Relaxed structures from a DFT study of a Si dangling bond (backed by three C) near the interface of Al2O3 on 4H-SiC(0001)

They can include metastable forms and reference structures, such as a clean host or a free molecule. Learned potentials proposed many of the starting structures, and made any amorphous part.

A reaction's end (Al50C75H5O81Si75, charge -1), relaxed in r2SCAN:
286
Lattice="11.0974 0 0 -0.4268 11.0892 0 0.2194 0.2714 24.2736" pbc="T T T"
C 8.193 0.771 0.147
C 10.347 3.09 0.228
C 7.323 3.716 0.243
C 4.292 4.423 0.167
C 6.499 6.642 0.2
C 0.47 8.199 0.172
C 5.611 9.594 0.238
C 0.047 0.104 0.307
C 5.192 1.481 0.301
C 2.236 2.3 0.347
C 3.48 7.504 0.294
C 8.694 8.898 0.283
C 2.654 10.334 0.258
C 1.314 5.231 0.4
C 9.475 5.967 0.438
Si 6.504 0.236 0.801
Si 8.628 2.497 0.79
Si 5.608 3.233 0.828
Si 4.76 6.172 0.754
Si 6.91 8.383 0.803
Si 0.937 9.904 0.827
Si 3.489 0.949 0.869
Si 0.475 1.838 0.875
Si 7.741 5.43 0.887
Si 1.741 7.01 0.852
Si 9.016 10.668 0.889
Si 2.655 4.019 0.987
Si 9.942 7.691 0.971
Si 3.936 9.194 0.96
Si 10.722 4.731 1.061
C 6.478 0.278 2.743
C 8.615 2.503 2.741
C 4.753 6.201 2.713
C 6.922 8.41 2.74
C 3.48 1.028 2.779
C 0.502 1.794 2.787
C 5.609 3.244 2.751
C 2.629 4.004 2.844
C 7.742 5.454 2.792
C 1.769 6.958 2.776
C 9.902 7.69 2.844
C 3.921 9.17 2.835
C 0.908 9.911 2.764
C 9.021 10.645 2.792
C 10.729 4.731 2.899
Si 1.772 0.539 3.389
Si 9.881 1.284 3.395
Si 6.901 2.007 3.359
Si 3.917 2.75 3.405
Si 9.007 4.217 3.429
Si 6.027 4.971 3.38
Si 3.062 5.74 3.403
Si 8.179 7.183 3.405
Si 5.203 7.92 3.374
Si 2.199 8.684 3.401
Si 10.311 9.426 3.414
Si 7.319 10.14 3.388
Si 4.347 10.895 3.405
Si 0.923 3.497 3.454
Si 0.078 6.468 3.457
C 1.769 0.54 5.3
C 9.879 1.287 5.311
C 6.891 2.014 5.286
C 3.909 2.758 5.312
C 0.921 3.501 5.34
C 9.015 4.229 5.331
C 6.031 4.977 5.295
C 3.054 5.726 5.313
C 0.067 6.46 5.348
C 8.173 7.191 5.314
C 5.194 7.923 5.294
C 2.198 8.668 5.306
C 10.308 9.422 5.32
C 7.317 10.144 5.306
C 4.333 10.895 5.309
Si 6.463 0.29 5.913
Si 3.475 1.033 5.917
Si 0.494 1.774 5.92
Si 8.585 2.507 5.929
Si 5.618 3.253 5.914
Si 2.632 3.996 5.931
Si 10.728 4.729 5.946
Si 7.737 5.468 5.928
Si 4.761 6.209 5.926
Si 1.776 6.95 5.942
Si 9.876 7.697 5.934
Si 6.89 8.42 5.924
Si 3.91 9.161 5.911
Si 0.927 9.9 5.913
Si 9.024 10.649 5.923
C 6.452 0.286 7.812
C 3.47 1.036 7.813
C 0.495 1.78 7.814
C 8.575 2.508 7.837
C 5.617 3.261 7.817
C 2.624 3.994 7.831
C 10.721 4.727 7.842
C 7.742 5.476 7.825
C 4.755 6.21 7.828
C 1.767 6.94 7.839
C 9.87 7.702 7.831
C 6.883 8.424 7.825
C 3.903 9.158 7.818
C 0.937 9.888 7.803
C 9.031 10.656 7.842
Si 8.143 0.778 8.436
Si 5.177 1.536 8.424
Si 2.2 2.271 8.449
Si 10.287 2.992 8.445
Si 8.58 8.928 8.446
Si 2.636 10.399 8.443
Si -0.318 11.136 8.385
Si 7.312 3.768 8.472
Si 4.331 4.484 8.45
Si 1.335 5.214 8.466
Si 9.444 5.98 8.46
Si 6.461 6.694 8.463
Si 3.473 7.437 8.46
Si 0.486 8.171 8.456
Si 5.602 9.648 8.456
C 8.049 0.802 10.346
C 5.148 1.563 10.299
C 10.255 2.972 10.336
C 9.451 6.006 10.341
C -0.174 11.131 10.275
C 2.183 2.269 10.373
C 7.311 3.793 10.404
C 4.316 4.473 10.353
C 1.32 5.195 10.379
C 6.448 6.675 10.359
C 3.454 7.431 10.366
C 0.485 8.167 10.362
C 8.536 8.908 10.351
C 5.59 9.64 10.371
C 2.669 10.408 10.353
H 10.098 10.43 10.442
Si 0.465 1.781 10.941
Si 8.54 2.512 10.94
Si 6.319 0.302 10.982
Si 3.477 1.058 10.97
Si 5.605 3.264 10.963
Si 2.615 3.994 10.971
Si 10.681 4.724 10.962
Si 4.743 6.196 10.965
Si 1.75 6.907 10.987
Si 9.866 7.717 11.01
Si 6.819 8.369 11.02
Si 3.896 9.143 10.978
Si 1.021 9.85 10.976
Si 7.782 5.538 11.065
Si 8.556 10.565 11.094
H 0.467 1.697 12.411
O 10.558 4.665 12.543
H 4.721 6.177 12.457
O 6.162 0.333 12.61
O 3.613 1.13 12.639
O 8.421 2.41 12.59
O 5.573 3.172 12.63
O 2.75 4.009 12.648
O 1.83 6.865 12.647
O 6.904 8.3 12.618
O 3.779 9.239 12.625
O 0.94 9.676 12.608
O 8.983 10.754 12.608
O 7.992 5.729 12.693
O 9.74 7.922 12.654
Al 4.253 10.814 13.52
Al 3.927 2.858 13.621
Al 8.079 7.44 13.629
Al 9.344 4.167 13.718
Al 2.025 8.489 13.713
Al 9.548 1.092 13.817
Al 6.875 2.377 13.796
Al 10.175 9.394 13.797
Al 2.558 5.444 13.957
O 10.314 2.663 14.178
O 10.516 11.135 14.361
O 7.937 1.046 14.642
O 7.718 3.801 14.584
O 2.721 10.173 14.591
O 5.09 1.912 14.659
O 2.902 7.111 14.73
O 8.679 8.901 14.674
O 2.062 1.779 14.803
O 3.903 4.381 14.755
O 0.472 8.715 14.794
O 1.237 4.622 14.949
Al 1.141 11.134 14.862
Al 0.713 2.88 15.079
O 9.729 5.307 15.067
O 5.192 10.413 15.115
O 7.536 6.843 15.278
Al 7.82 5.154 15.77
Al 6.665 11.19 15.832
Al 0.113 5.573 15.976
Al 3.871 9.632 16.093
Al 4.699 1.433 16.311
Al 8.089 8.404 16.32
Al 4.417 4.423 16.453
Al 2.904 7.216 16.501
Al 0.407 8.635 16.648
O 0.628 10.719 16.576
O 11.022 2.454 16.65
O 6.211 4.365 16.714
O 1.034 6.908 16.658
O 4.568 8.057 16.817
O 2.337 8.922 16.84
O 6.354 1.386 16.896
O 7.387 10.058 16.947
O 3.475 11.135 17.003
O 4.025 2.817 17.199
O 9.714 8.477 17.15
O 8.769 5.095 17.32
O 3.26 5.584 17.251
Al 0.276 0.976 17.529
O 0.258 4.784 17.602
Al 6.85 2.933 17.676
Al 9.952 3.633 17.717
O 7.21 7.53 17.82
O 8.523 2.569 17.913
Al 1.95 10.487 17.871
O 1.871 1.132 18.342
Al 1.811 5.299 18.349
Al 8.516 6.467 18.419
Al 5.413 7.833 18.411
O 10.129 0.257 18.498
O 0.622 9.036 18.58
Al 3.228 2.2 18.674
Al 7.171 10.341 18.755
Al 9.967 8.96 18.983
O 5.583 9.606 18.991
O 2.279 3.683 19.123
O 10.433 2.875 19.284
O 6.205 3.396 19.332
Al 9.185 1.499 19.404
O 9.78 7.193 19.412
O 2.624 10.064 19.42
O 4.559 1.173 19.547
O 5.496 6.274 19.502
O 7.395 0.871 19.555
O 1.635 6.501 19.645
O 3.769 7.933 19.606
Al 1.99 8.368 19.725
O 8.351 9.416 19.671
O 8.184 5.402 19.801
Al 4.241 10.427 19.837
Al 6.536 4.994 20.012
Al 0.833 3.189 20.055
Al 5.967 2.006 20.445
Al 4.417 6.902 20.845
O 1.301 1.806 20.942
Al 9.394 6.244 20.947
O 9.666 1.026 21.138
O 10.463 9.631 21.093
O 0.616 4.474 21.165
Al 0.333 0.316 21.54
O 4.376 2.684 21.513
Al 1.472 6.094 21.459
Al 8.592 9.216 21.474
O 3.398 5.617 21.595
O 1.758 8.385 21.553
O 4.35 10.277 21.614
O 8.235 7.406 21.667
O 7.23 2.287 21.813
O 6.469 5.073 21.826
O 10.878 6.83 21.797
O 5.673 7.824 21.751
Al 2.828 1.607 21.861
O 7.222 10.295 21.999
O 1.804 11.034 21.97
O 9.226 4.669 22.072
Al 8.356 0.868 22.375
Al 0.058 8.48 22.448
Al 6.843 6.767 22.519
Al 5.651 9.493 22.548
Al 7.671 3.897 22.563
Al 3.91 4.15 22.577
Al 2.804 9.704 22.592
Al 10.866 4.298 22.741
O 11.05 0.547 23.201
O 2.606 2.835 23.151
O 1.26 5.33 23.241
O 3.708 8.228 23.177
O 9.375 9.101 23.153
H 5.404 1.744 23.478
H 9.742 6.297 23.624

A reaction's end (Al50C75H5O81Si75, charge -1), relaxed in r2SCAN:
286
Lattice="11.0974 0 0 -0.4268 11.0892 0 0.2194 0.2714 24.2736" pbc="T T T"
C 8.195 0.761 0.143
C 10.349 3.077 0.22
C 7.325 3.706 0.239
C 4.293 4.413 0.164
C 6.501 6.632 0.196
C 0.471 8.188 0.167
C 5.613 9.583 0.234
C 0.047 0.092 0.302
C 5.192 1.47 0.297
C 2.237 2.289 0.345
C 3.482 7.494 0.288
C 8.696 8.885 0.278
C 2.655 10.323 0.254
C 1.317 5.22 0.396
C 9.477 5.954 0.433
Si 6.505 0.226 0.8
Si 8.63 2.485 0.788
Si 5.609 3.221 0.826
Si 4.761 6.162 0.753
Si 1.743 6.999 0.85
Si 6.911 8.371 0.802
Si 0.938 9.892 0.827
Si 3.491 0.938 0.869
Si 0.477 1.825 0.872
Si 7.743 5.419 0.886
Si 9.017 10.656 0.886
Si 2.657 4.008 0.987
Si 9.944 7.678 0.969
Si 3.937 9.182 0.959
Si 10.726 4.718 1.058
C 6.48 0.265 2.737
C 8.619 2.489 2.735
C 5.612 3.231 2.747
C 4.756 6.189 2.71
C 6.924 8.396 2.735
C 3.482 1.014 2.777
C 0.506 1.779 2.783
C 2.632 3.99 2.843
C 7.745 5.44 2.788
C 1.773 6.946 2.774
C 9.906 7.675 2.839
C 3.923 9.157 2.833
C 0.911 9.897 2.761
C 9.023 10.63 2.787
C 10.735 4.715 2.894
Si 1.775 0.524 3.391
Si 9.885 1.269 3.392
Si 6.905 1.993 3.356
Si 3.92 2.735 3.405
Si 9.011 4.204 3.426
Si 6.031 4.957 3.378
Si 3.065 5.727 3.402
Si 8.182 7.17 3.402
Si 5.205 7.908 3.374
Si 2.2 8.671 3.405
Si 10.315 9.411 3.412
Si 7.321 10.126 3.384
Si 4.35 10.881 3.405
Si 0.926 3.479 3.455
Si 0.083 6.452 3.454
C 1.775 0.522 5.303
C 9.884 1.269 5.304
C 6.896 1.999 5.28
C 3.914 2.741 5.311
C 0.926 3.479 5.341
C 9.021 4.214 5.325
C 6.035 4.962 5.293
C 3.059 5.711 5.311
C 0.074 6.441 5.342
C 8.177 7.176 5.309
C 5.195 7.909 5.293
C 2.198 8.656 5.313
C 10.312 9.405 5.314
C 7.318 10.128 5.295
C 4.338 10.879 5.307
Si 6.47 0.274 5.912
Si 3.482 1.016 5.92
Si 0.497 1.749 5.929
Si 8.593 2.49 5.922
Si 5.625 3.236 5.912
Si 2.637 3.979 5.929
Si 10.735 4.711 5.941
Si 7.743 5.453 5.923
Si 4.766 6.195 5.925
Si 1.78 6.934 5.944
Si 9.883 7.679 5.929
Si 6.894 8.407 5.922
Si 3.912 9.148 5.917
Si 0.923 9.887 5.928
Si 9.024 10.63 5.916
C 6.46 0.271 7.807
C 3.481 1.017 7.815
C 0.499 1.745 7.825
C 8.587 2.489 7.822
C 5.628 3.242 7.815
C 2.633 3.976 7.829
C 10.732 4.706 7.838
C 7.751 5.46 7.822
C 4.763 6.195 7.826
C 1.774 6.921 7.842
C 9.88 7.679 7.819
C 6.888 8.409 7.82
C 3.903 9.148 7.825
C 0.925 9.876 7.825
C 9.021 10.63 7.812
Si 8.155 0.759 8.44
Si 5.192 1.513 8.429
Si 2.212 2.248 8.444
Si 10.298 2.967 8.432
Si 4.344 4.468 8.445
Si 9.457 5.962 8.448
Si 8.592 8.905 8.445
Si 10.737 11.101 8.435
Si 7.33 3.745 8.458
Si 1.346 5.195 8.463
Si 6.47 6.685 8.457
Si 3.479 7.424 8.46
Si 0.489 8.151 8.46
Si 5.608 9.638 8.459
Si 2.626 10.387 8.456
C 8.131 0.751 10.34
C 5.193 1.53 10.309
C 10.284 2.946 10.322
C 4.342 4.463 10.348
C 9.471 5.979 10.339
C 8.581 8.912 10.332
C 10.737 11.083 10.326
C 2.218 2.254 10.362
C 7.343 3.769 10.396
C 1.333 5.174 10.388
C 6.472 6.685 10.356
C 3.463 7.416 10.367
C 0.49 8.136 10.367
C 5.592 9.633 10.368
C 2.622 10.401 10.37
Si 0.499 1.722 10.883
Si 8.568 2.459 10.924
Si 5.635 3.242 10.936
Si 10.691 4.682 10.92
Si 9.006 10.629 10.921
Si 6.417 0.269 10.989
Si 3.507 1.042 10.973
Si 2.64 3.975 10.96
Si 7.787 5.527 11.001
Si 4.768 6.195 10.958
Si 1.76 6.895 10.985
Si 9.863 7.712 10.992
Si 6.876 8.412 11.002
Si 3.887 9.141 10.968
Si 0.92 9.857 10.967
H 0.545 1.661 12.359
O 10.509 4.54 12.528
H 4.739 6.165 12.452
O 6.198 0.316 12.62
O 8.459 2.35 12.59
O 5.637 3.193 12.612
O 2.783 4.001 12.643
O 6.89 8.301 12.605
O 3.768 9.229 12.621
O 0.894 9.664 12.613
O 9.071 10.709 12.561
O 3.655 1.146 12.652
O 8.011 5.731 12.661
O 1.835 6.844 12.652
O 9.726 7.897 12.652
H 10.697 3.163 13.239
Al 4.274 10.798 13.491
Al 4.029 2.902 13.58
Al 9.125 4.635 13.626
Al 8.076 7.547 13.64
Al 9.549 1.04 13.733
Al 2.024 8.497 13.705
Al 10.186 9.435 13.741
Al 6.935 2.391 13.788
Al 2.587 5.46 13.938
O 10.501 2.637 14.067
O 10.513 11.158 14.395
O 7.742 3.89 14.574
O 2.729 10.159 14.589
O 7.994 1.087 14.673
O 5.164 1.99 14.665
O 3.937 4.409 14.74
O 2.904 7.119 14.731
O 8.691 8.94 14.682
O 0.475 8.742 14.798
O 2.11 1.725 14.913
Al 1.135 11.094 14.886
O 1.271 4.612 14.95
O 9.791 5.52 14.975
O 5.187 10.461 15.119
Al 0.82 2.869 15.16
O 7.493 6.868 15.25
Al 7.661 5.192 15.837
Al 6.681 11.215 15.831
Al 0.135 5.609 15.941
Al 3.869 9.649 16.09
Al 4.693 1.434 16.275
Al 8.095 8.428 16.323
Al 4.393 4.424 16.45
Al 2.913 7.232 16.5
O 10.962 2.436 16.608
Al 0.403 8.645 16.649
O 0.606 10.694 16.599
O 6.193 4.379 16.732
O 1.05 6.918 16.673
O 4.576 8.07 16.812
O 2.343 8.932 16.848
O 6.345 1.389 16.899
O 7.385 10.068 16.946
O 3.467 11.15 17.001
O 4.027 2.819 17.187
O 3.259 5.59 17.244
O 9.712 8.465 17.162
O 8.782 5.121 17.251
Al 0.246 0.967 17.518
O 0.257 4.774 17.552
Al 6.82 2.914 17.706
Al 9.937 3.645 17.696
O 7.214 7.518 17.8
O 8.502 2.606 17.925
Al 1.945 10.493 17.873
O 1.848 1.143 18.322
Al 1.798 5.309 18.33
Al 8.54 6.474 18.395
Al 5.416 7.843 18.41
O 10.091 0.272 18.486
O 0.621 9.032 18.589
Al 3.219 2.196 18.657
Al 7.18 10.353 18.757
Al 9.974 8.946 19.004
O 5.589 9.612 18.991
O 2.271 3.686 19.098
O 10.441 2.88 19.255
O 6.18 3.404 19.342
Al 9.175 1.519 19.407
O 9.794 7.178 19.411
O 2.623 10.071 19.42
O 7.39 0.884 19.548
O 4.549 1.179 19.544
O 5.505 6.285 19.498
O 1.632 6.499 19.638
O 3.769 7.935 19.603
Al 1.991 8.369 19.723
O 8.348 9.402 19.665
O 8.197 5.385 19.76
Al 4.242 10.431 19.834
Al 0.836 3.185 20.044
Al 6.544 5.004 20.006
Al 5.941 2.019 20.464
Al 4.418 6.904 20.844
O 1.304 1.8 20.93
Al 9.396 6.227 20.939
O 9.667 1.037 21.133
O 10.456 9.623 21.08
O 0.618 4.467 21.157
Al 0.332 0.311 21.535
O 4.375 2.68 21.516
Al 1.473 6.088 21.454
O 1.755 8.382 21.548
Al 8.586 9.203 21.471
O 3.401 5.612 21.586
O 8.233 7.39 21.649
O 4.351 10.278 21.612
O 5.676 7.824 21.749
O 7.226 2.284 21.811
O 6.482 5.074 21.815
O 10.877 6.82 21.792
Al 2.826 1.6 21.859
O 7.224 10.292 21.991
O 1.801 11.028 21.966
O 9.228 4.657 22.058
Al 8.357 0.864 22.374
Al 0.054 8.47 22.448
Al 6.845 6.764 22.517
Al 5.651 9.491 22.547
Al 7.673 3.892 22.561
Al 3.902 4.147 22.579
Al 2.802 9.699 22.594
Al 10.869 4.289 22.737
O 2.602 2.826 23.147
O 9.372 9.081 23.145
O 11.044 0.524 23.194
O 1.266 5.319 23.234
O 3.705 8.218 23.17
H 5.404 1.732 23.475
H 9.745 6.284 23.619

A reaction's end (Al50C75H5O81Si75, charge -1), relaxed in HSE06:
286
Lattice="11.0974 0 0 -0.4268 11.0892 0 0.2194 0.2714 24.2736" pbc="T T T"
C 8.169 0.805 0.117
C 10.319 3.091 0.229
C 7.306 3.756 0.211
C 4.276 4.448 0.173
C 6.475 6.664 0.225
C 0.43 8.214 0.206
C 5.575 9.635 0.179
C 0.05 0.1 0.279
C 5.167 1.533 0.31
C 3.424 7.528 0.281
C 8.671 8.92 0.252
C 2.58 10.489 0.266
C 2.207 2.347 0.366
C 1.285 5.243 0.36
C 9.454 5.99 0.422
Si 6.475 0.279 0.801
Si 8.6 2.532 0.793
Si 5.602 3.284 0.85
Si 4.732 6.204 0.776
Si 6.887 8.412 0.792
Si 0.455 1.851 0.885
Si 7.726 5.462 0.904
Si 1.698 7.025 0.868
Si 3.914 9.224 0.908
Si 0.869 9.911 0.881
Si 8.997 10.693 0.853
Si 3.485 1.085 0.98
Si 2.631 4.068 0.999
Si 9.908 7.711 0.993
Si 10.702 4.756 1.055
C 6.47 0.326 2.71
C 8.603 2.549 2.715
C 5.606 3.298 2.748
C 4.738 6.252 2.706
C 6.91 8.461 2.702
C 9.027 10.693 2.742
C 3.477 1.085 2.82
C 0.498 1.831 2.769
C 2.623 4.054 2.84
C 7.736 5.498 2.785
C 1.754 6.993 2.768
C 9.887 7.731 2.839
C 3.895 9.233 2.774
C 0.921 9.95 2.765
C 10.722 4.772 2.879
Si 1.762 0.585 3.415
Si 9.875 1.332 3.384
Si 6.899 2.058 3.359
Si 3.917 2.818 3.432
Si 9.003 4.264 3.43
Si 6.023 5.028 3.389
Si 3.051 5.791 3.417
Si 8.167 7.234 3.407
Si 5.191 7.979 3.359
Si 2.195 8.718 3.412
Si 10.307 9.469 3.412
Si 7.316 10.19 3.361
Si 4.35 10.94 3.411
Si 0.917 3.544 3.455
Si 0.069 6.51 3.465
C 7.315 10.203 5.239
C 1.776 0.597 5.292
C 9.884 1.346 5.269
C 6.899 2.076 5.26
C 3.916 2.821 5.309
C 0.928 3.559 5.316
C 9.024 4.291 5.308
C 6.035 5.045 5.282
C 3.058 5.791 5.305
C 0.077 6.521 5.336
C 8.178 7.256 5.294
C 5.194 7.994 5.264
C 2.208 8.728 5.293
C 10.316 9.479 5.287
C 4.344 10.95 5.291
Si 6.483 0.35 5.898
Si 3.484 1.088 5.919
Si 0.496 1.824 5.927
Si 8.603 2.565 5.916
Si 5.63 3.317 5.908
Si 2.634 4.061 5.931
Si 10.742 4.79 5.941
Si 7.749 5.534 5.918
Si 4.765 6.283 5.924
Si 9.889 7.764 5.934
Si 6.9 8.494 5.909
Si 3.915 9.226 5.924
Si 0.923 9.965 5.935
Si 9.023 10.706 5.886
Si 1.784 7.019 5.958
C 9 10.708 7.721
C 6.484 0.368 7.778
C 3.493 1.098 7.795
C 0.513 1.851 7.774
C 8.612 2.579 7.797
C 5.642 3.334 7.789
C 2.646 4.072 7.81
C 10.747 4.805 7.818
C 7.767 5.551 7.794
C 4.773 6.296 7.811
C 1.789 7.022 7.849
C 9.898 7.778 7.812
C 6.907 8.504 7.793
C 3.923 9.244 7.821
C 0.942 9.96 7.789
Si 8.202 0.839 8.412
Si 5.21 1.601 8.398
Si 2.212 2.334 8.411
Si 10.335 3.058 8.416
Si 7.351 3.836 8.433
Si 4.36 4.565 8.424
Si 9.473 6.058 8.441
Si 6.492 6.783 8.433
Si 8.618 9.024 8.435
Si 5.642 9.741 8.44
Si 11.129 0.099 8.453
Si 1.356 5.292 8.461
Si 3.497 7.531 8.478
Si 0.506 8.273 8.477
Si 2.615 10.47 8.454
C 8.23 0.858 10.306
C 5.237 1.624 10.269
C 2.274 2.365 10.292
C 10.329 3.068 10.286
C 7.369 3.866 10.344
C 4.382 4.579 10.318
C 9.488 6.079 10.319
C 6.509 6.797 10.305
C 8.649 9.048 10.322
C 5.667 9.767 10.337
C 1.359 5.284 10.375
C 3.505 7.553 10.4
C 0.513 8.272 10.39
C 2.638 10.499 10.362
Si 6.514 0.407 10.929
Si 3.534 1.139 10.906
Si 8.625 2.578 10.859
Si 5.67 3.343 10.894
Si 2.681 4.079 10.907
Si 4.818 6.312 10.94
Si 0.59 1.989 11.017
Si 10.704 4.795 10.952
Si 7.802 5.615 11.002
Si 1.793 7 10.993
Si 9.881 7.802 10.967
Si 6.93 8.516 10.98
Si 3.969 9.309 10.982
Si 9.095 10.751 11.028
Si 0.995 9.949 11.128
C 0.191 0.232 11.4
H 0.796 2.543 12.37
H 4.815 6.248 12.428
H 0.267 0.289 12.493
O 8.477 2.509 12.525
O 10.505 4.683 12.533
O 6.354 0.616 12.59
O 3.679 1.252 12.585
O 5.66 3.249 12.576
O 2.856 4.057 12.594
O 7.909 5.758 12.632
O 9.705 7.897 12.634
O 6.883 8.318 12.573
O 4.047 9.558 12.587
O 1.853 6.82 12.66
O 1.098 9.513 12.729
O 8.743 10.641 12.657
Al 4.436 11.063 13.441
Al 4.094 2.936 13.481
Al 7.994 7.368 13.543
Al 6.952 2.274 13.627
Al 9.379 3.932 13.652
Al 9.515 0.883 13.813
Al 1.849 8.295 13.84
Al 10.005 9.277 13.805
Al 2.544 5.325 13.933
O 10.339 2.443 14.109
O 10.417 10.924 14.439
O 5.065 1.809 14.56
O 7.734 3.685 14.562
O 7.946 1.006 14.67
O 3.94 4.318 14.735
O 8.537 8.826 14.67
O 2.611 9.858 14.696
O 2.798 6.942 14.794
O 1.956 1.46 14.926
O 0.303 8.539 14.857
Al 1.059 10.845 14.866
O 1.271 4.402 14.954
Al 0.698 2.645 15.055
O 9.781 5.039 15.082
O 7.61 6.703 15.248
O 5.106 10.482 15.151
Al 7.975 5.031 15.701
Al 6.657 11.146 15.821
Al 0.154 5.35 15.982
Al 3.779 9.52 16.039
Al 4.686 1.266 16.205
Al 8.068 8.274 16.265
Al 4.417 4.299 16.425
Al 2.822 7.065 16.543
O 10.907 2.281 16.633
O 0.53 10.519 16.633
O 0.954 6.75 16.7
Al 0.321 8.478 16.691
O 6.189 4.284 16.76
O 4.519 7.931 16.799
O 6.33 1.327 16.903
O 7.315 9.954 16.929
O 2.281 8.747 16.95
O 3.431 11.015 17.025
O 3.988 2.672 17.096
O 9.632 8.334 17.196
O 8.855 4.996 17.334
O 3.247 5.442 17.294
Al 0.2 0.824 17.531
O 0.328 4.578 17.637
Al 6.807 2.877 17.697
Al 9.998 3.481 17.745
O 7.24 7.375 17.73
Al 1.892 10.351 17.849
O 8.489 2.541 18.072
Al 5.583 7.726 18.208
O 1.8 1.01 18.344
Al 1.838 5.106 18.409
Al 8.626 6.426 18.358
O 9.619 11.157 18.544
Al 3.22 2.037 18.553
O 0.522 8.978 18.65
Al 7.074 10.252 18.707
O 5.492 9.423 18.895
Al 9.848 9.016 19.015
O 2.336 3.483 19.195
O 10.572 2.578 19.26
Al 9.116 1.399 19.399
O 6.135 3.417 19.364
O 9.787 7.185 19.444
O 2.643 9.954 19.373
O 4.554 1.147 19.479
O 5.321 6.416 19.519
O 7.328 0.757 19.558
O 8.141 9.248 19.638
O 1.67 6.375 19.679
Al 4.26 10.43 19.666
O 8.098 5.479 19.775
Al 6.444 5.076 19.946
Al 1.743 8.371 19.851
Al 0.961 2.806 20.119
Al 5.877 2.014 20.461
O 3.333 8.079 20.628
Al 9.402 6.255 20.939
O 1.493 1.341 21.034
O 10.176 9.666 20.95
Al 4.409 6.862 21.065
O 9.585 1.103 21.198
O 0.664 4.15 21.203
Al 1.496 5.778 21.426
Al 8.491 9.161 21.435
O 4.487 10.288 21.426
O 1.339 9.074 21.533
Al 10.704 11.316 21.496
O 4.404 2.531 21.607
O 3.411 5.444 21.606
O 11.01 6.819 21.735
O 8.271 7.372 21.739
O 7.184 2.317 21.787
O 6.422 5.119 21.785
O 5.715 7.848 21.843
O 9.234 4.673 22.018
Al 3 9.32 22.043
O 7.24 10.332 21.982
Al 2.953 1.438 22.129
Al 8.234 0.92 22.385
Al 7.643 3.936 22.521
Al -0.022 8.494 22.542
Al 5.718 9.566 22.496
Al 3.943 4.051 22.626
Al 6.864 6.76 22.577
Al 10.831 4.216 22.749
O 2.75 10.963 23.035
O 0.384 0.373 23.139
O 3.549 8.076 23.143
O 9.355 9.145 23.127
O 2.603 2.82 23.181
O 1.224 5.265 23.223
H 5.36 1.804 23.491
H 9.723 6.309 23.608
